HSEsol run on Cd1 Mn1 S1 Se1 in R3m finished: magnetic moment per atom = 0.00 μB/atom